First-principles data

crystal & space group & experimental value & functional & ΔEf [eV atom⁻¹] \\
\hline
Cs2ZrBr4Cl2 & C2/m, No. 12 & - & r2SCAN+rVV10 & -2.07 \\
Sc7Au2S2 & Imm2, No. 44 & - & DFT-r2SCAN & -1.09 \\
Mn2Co2IrPtAl2 & P-4m2, No. 115 & - & DFT-r2SCAN & -0.65 \\
Ca6Mg3Al & P21/m, No. 11 & - & DFT-r2SCAN & -0.08 \\
V2CrPd6 & Fmmm, No. 69 & - & DFT-r2SCAN & -0.25 \\
Pu3As2N2 & C2/m, No. 12 & - & DFT-r2SCAN & -1.35 \\
KTl4Cl5 & Immm, No. 71 & - & r2SCAN+rVV10 & -1.40 \\
Co5PtTe12 & C2/m, No. 12 & - & r2SCAN+rVV10 & -0.20 \\
CoPdPt & C2/m & - & DFT-r2SCAN & -0.07 \\
TiCuGaSi & P4/nmm, No. 129 & - & DFT-r2SCAN & -0.38 \\
Ti5Ir4Pd & P4/mmm, No. 123 & - & DFT-r2SCAN & -0.86 \\
TlScSnTe3 & P21/m, No. 11 & - & r2SCAN+rVV10 & -0.78 \\
Au10Ga2Bi & P-1, No. 2 & - & DFT-r2SCAN & 0.00 \\
CsF5 & P63/mmc, No. 194 & - & DFT-r2SCAN & -1.01 \\
Sr2Ir2ZnGa & Ibam, No. 72 & - & DFT-r2SCAN & -0.42 \\
Fr2SrTa2O7 & I4/mmm, No. 139 & - & DFT-r2SCAN & -2.92 \\
LiCeP4O12 & C2/c & - & r2SCAN+U & -2.77 \\
Rb3Sm2YO6 & C2/m & - & DFT-r2SCAN & -2.89 \\
UO2 & Fm-3m, No. 225 & formation enthalpy = -256.6 kcal/mol (298 K, combustion calorimetry) & r2SCAN+U & -3.68 \\
HfPdAuGa & F-43m, No. 216 & - & DFT-r2SCAN & -0.57 \\
NbIr2Zn & I4/mmm, No. 139 & - & DFT-r2SCAN & -0.57 \\
Na4USe5 & I4/m, No. 87 & - & r2SCAN+rVV10 & -1.29 \\
V5Ru6Ge & P2/m & - & DFT-r2SCAN & -0.36 \\
LiAgSn2Cl6 & R3, No. 146 & - & r2SCAN+rVV10 & -1.26 \\